First-principles data

DFT-PBEsol predicts that Zr5Sb3S [P63/mcm] has a bulk modulus of 128 GPa.
r2SCAN+rVV10 predicts that BaAgBiSe3 [P21/m] has a bulk modulus of 42 GPa.
DFT-r2SCAN predicts that GeAs2Te4 [R-3m] has a bulk modulus of 27 GPa.
DFT-r2SCAN gives SrSi2O5 [Cmce] a bulk modulus of 138 GPa.
r2SCAN+U gives Ni2AlO2(BO3) [Pbam] a bulk modulus of 205 GPa.
DFT-r2SCAN predicts that Cu3Au13 [Amm2] has a bulk modulus of 153 GPa.
DFT-r2SCAN gives NbZn2Al [P4/mmm] a bulk modulus of 137 GPa.
DFT-r2SCAN gives Mo3Si4 [I4/mmm] a bulk modulus of 221 GPa.